Task: estimate the r²SCAN ΔSCF on r²SCAN+rVV10 geometries result for a Mo atom (bonded to 2 O and 2 Cl, and to 2 O of the surface) of intact adsorbed MoO2Cl2 on amorphous Ta2O5 surface with OH at an areal density of 4.7 nm⁻² (adsorbed at a surface density of 0.79 × 10¹⁴ per cm²) (remark: not checked against measurements; one small patch, and a learned potential made the glass; the surface is metastable, as it has a lower form; less sure for a transition metal in a compound).
Answer: Mo 3d5/2 core-level shift excluding final-state screening (vs. Mo coordinated to 2 O and 2 Cl in MoO2Cl2 gas) -0.34 eV